| formula | space group | case | method | remark | Pt-rich equilibrium activation enthalpy of diffusion via V_Al, with its most stable site as the zero of energy [eV] | equilibrium activation energy for diffusion by the Al vacancy mechanism, relative to its most stable site (Al-rich limit) [eV] |
|---|---|---|---|---|---|---|
| PtAl2 | Fm-3m | dissolved Ga, rich limits set by the pure elements or spontaneous vacancies, ignoring other compounds | PBEsol on r2SCAN geometries | the same calculation in r2SCAN missed its lab check | 2.10 | 4.28 |